DFT results

compound & space group & system & theory & result \\
\hline
intermetallic BaCa$_{6}$(10-10) & R-3 & film 9.5 angstroms in thickness & DFT (PBEsol) & nearest-neighbor distance averaged over all atoms 3.666 Å; film thickness measured between the outermost atomic centers 7.991 Å; minimum interatomic distance 3.622 Å \\
Co3Si & Fm-3m & Al substituting for Si, 1 in 8 & DFT (PBEsol) & ΔE$_{sub}$ 0.14 eV \\